First-principles data

## chalcopyrite copper aluminium diselenide, Ni at the Cu position, substitution level 1/16
r2SCAN+rVV10 results
remark: doubtful: it includes the strain energy of another functional's geometry
substitution energy E$_{sub}$: 0.64 eV

## ordered Cd$_{0.5}$Zn$_{0.5}$S$_{0.5}$Se$_{0.5}$ [No. 31], As at the Se position, substitution level 1/8
PET-OMat-S+D3(BJ) (machine-learned potential) results
substitution energy E$_{sub}$: 1.73 eV

## RbAgO$_2$ [No. 15], N at the O position, substitution level 1/16
DFT-r2SCAN results
substitution energy E$_{sub}$: 3.65 eV

## ordered Ga$_{0.75}$Al$_{0.25}$P$_{0.25}$Sb$_{0.75}$ [No. 38], Ge at the Sb position (next to 4 Ga), substitution level 1/12
DFT-PBEsol results
substitution energy E$_{sub}$: 0.38 eV

## Ta2As3P [C2/m], Sb substituting for As (8-fold site), 1 in 18
PET-OMAD-S (machine-learned potential) results
substitution energy E$_{sub}$: 0.83 eV

## stannite Cu$_2$HgGeS$_4$, vanadium at the Hg position, substitution level 1/5
DFT-HSE06 results
remark: doubtful: it includes the strain energy of another functional's geometry
substitution energy E$_{sub}$: -1.67 eV

## BaMg2Ag4Zn [R-3m], Pt substituting for Ag (13-fold site), 1 in 16
DFT-r2SCAN results
substitution energy E$_{sub}$: -1.23 eV

## L12 Pt$_3$In [No. 221], As at the In position, substitution level 1/8
DFT-r2SCAN results
substitution energy E$_{sub}$: 1.59 eV